r2SCAN+rVV10 predicts that Br2 Gd2 N1 (R3̄m, no. 166) has a theoretical density of 7.09 g/cm^3, an atomisation energy per atom of 5.17 eV/atom and a DOS(E_F) of 0.22 per eV per atom.

r2SCAN gives C1 In1 Lu3 (Pm3̄m, no. 221) a theoretical density of 10.06 g/cm^3, a decomposition energy (negative if stable) of -196 meV per atom, an atomisation energy per atom of 5.31 eV/atom and a DOS(E_F) of 0.07 per eV per atom.

r2SCAN+D4 predicts that Bi2 Ge2 Se4 Te1 (P3̄m1, no. 164) has a theoretical density of 6.86 g/cm^3 and a decomposition energy (negative if stable) of 50 meV per atom.

r2SCAN predicts that F10 Fe2 Zr1 (P6̄m2, no. 187) has a theoretical density of 3.49 g/cm^3, a decomposition energy (negative if stable) of 51 meV per atom and an atomisation energy per atom of 4.95 eV/atom.